## 3C-SiC (F-43m) with Zn on 3.12% of the C sites (1.5×10²¹ cm⁻³), periodic array of neutral dopants, at the undoped r2SCAN lattice, no spin-orbit coupling
TASK on r²SCAN geometries results
remark: not checked against measurements; the valence band edge is ill-defined
calculated mean energy of the lowest minority-spin impurity band in the gap (above the valence band edge): 1.74 eV
calculated bottom of the lowest minority-spin impurity band in the gap (above the valence band edge): 1.61 eV
calculated top of the lowest minority-spin impurity band in the gap (above the valence band edge): 2.05 eV
filling of the lowest minority-spin impurity band in the gap: 90 %
share on Zn of the lowest minority-spin impurity band in the gap: 28 %
share on Zn's neighbors of the lowest minority-spin impurity band in the gap: 30 %